| Formula | Space group | Theory | Result |
|---|---|---|---|
| AuBaGa2Ni | P4/nmm, tetragonal | DFT-r2SCAN | magnitude of C_Q(Ni) 6.40 MHz; frequency of the uppermost Ni NQR line 3.20 MHz |
| La2Ni3Ga | P63/mmc | DFT-r2SCAN | bare conduction-electron plasma energy E_p 3.38 eV; minimum unscreened plasma energy over polarizations 2.78 eV; lowest plasmon energy 11.80 eV; −ε′/ε″ (633 nm) 0.25; solar absorptance of an opaque sample 38 %; daylight transmittance of a 10 nm film 23 % |
| Hf2NTiZr | P4/mmm, tetragonal | DFT-r2SCAN | shortest Hf–N distance 2.21 Å; shortest Zr–N distance 2.27 Å; shortest Zr–Ti distance 3.13 Å |
| lanthanum oxyiodide | P4/nmm, tetragonal | r2SCAN+rVV10 shifted to the HSE06 gap | refractive index n (λ → ∞) 2.10; high-frequency dielectric constant ε_∞ 4.42; refractive index n (λ = 589 nm) 2.16; optical anisotropy Δn in the long-wavelength limit 0.078; Δn at 589 nm 0.085; V-number 27 |
| LiNa5O2Se | P4/mmm, tetragonal | DFT-r2SCAN | effective mass of electrons 0.41 m_0 |
| O6Pb3Ti | Cmc2_1, orthorhombic | DFT-r2SCAN | m_e*[100] 0.52 m_0; electron effective mass m_e* along the c direction 0.80 m_0; electron m* (∥ b) 1.6 m_0 |
| C5H4CdN2O5 | P2_1/c, monoclinic | r2SCAN+rVV10 | CB effective mass m_n* within the layers 2.8 m_0; electron DOS mass m_de 4.6 m_0; conduction band effective density of states N_c at 300 K 2.5e+20 cm^-3; energy of the next conduction band above the lowest one 0.00 eV; hole effective mass 4.2 m_0; hole eff. mass (in-plane) 15 m_0 |
| AuTe2Y | Ima2, orthorhombic | DFT-HSE06 | theoretical minimum direct band gap 0.90 eV; theoretical band gap including spin-orbit coupling 0.32 eV; theoretical smallest same-k valence-to-conduction gap with SOC 0.74 eV |
| AgAlSeTe | I2_12_12_1, orthorhombic | r2SCAN+rVV10 | stiffness matrix element C11 67.7 GPa; stiffness matrix element C12 44.9 GPa; stiffness matrix element C13 45.9 GPa; stiffness matrix element C22 72.4 GPa; stiffness matrix element C23 47.8 GPa; stiffness matrix element C33 62.9 GPa |
| Bi2ClHoO4 | P4/mmm, tetragonal | DFT-r2SCAN | bismuth electric field gradient (V_zz) -26.2 ×10²¹ V/m²; η_Q(Bi) 0.00; magnitude of C_Q(Bi) 267 MHz; frequency of the uppermost Bi NQR line 44.6 MHz; oxygen electric field gradient (V_zz) 6.39 ×10²¹ V/m²; η_Q(O) 0.96 |
| Sc4Ir7Ge6 | Im-3m | DFT-r2SCAN | magnitude of C_Q(Ge) 7.35 MHz; frequency of the uppermost Ge NQR line 1.23 MHz |
| Ba3F12Y2 | P4/mbm, tetragonal | DFT-r2SCAN | Ba 5p electron count per atom (filled states) 5.9; band center ε_5p − E_VBM of occupied Ba states -8.47 eV; Y 4d electron count per atom (filled states) 1.0; band center ε_4d − E_VBM of occupied Y states -2.06 eV; F 2p electron count per atom (filled states) 5.7; band center ε_2p − E_VBM of occupied F states -1.26 eV |
| CaMg14Ti | P-6m2 | DFT-r2SCAN | magnitude of C_Q(Ti) 5.71 MHz; frequency of the uppermost Ti NQR line 1.22 MHz |
| Y2Zr2N3 | C2/m | DFT-r2SCAN | imaginary dielectric function ε_2 (interband only) at 3 eV 7.4; imaginary dielectric function ε_2 (interband only) at 5 eV 4.6 |
| Co2Ga3Zr3 | Cmcm, orthorhombic | DFT-r2SCAN | Zr 4d electron count per atom (filled states) 3.0; occupied Zr 4d band center relative to the Fermi level -1.95 eV; Co 3d electron count per atom (filled states) 7.8; occupied Co 3d band center relative to the Fermi level -1.90 eV; Ga 4s electron count per atom (filled states) 1.2; occupied Ga 4s band center relative to the Fermi level -6.75 eV |
| C14H13CuN3OS | P-1, triclinic | r2SCAN+rVV10 shifted to the HSE06 gap | refractive index n at 40° from [010] (λ = 589 nm) 1.63; refractive index at 589 nm in a direction 17° from the a axis 2.02; n (λ = 589 nm, E at 43° to c) 2.17 |